Simulation summary

formula  symmetry  case  method  calculated Eg [eV]
tetragonal ordered Ta0.5Nb0.5Co3  P4/mmm  superlattice with 2/2 periodicity  PBEsol  0.00
cubic LiNbRuPb intermetallic  F-43m  -  LC-ωPBE  5.19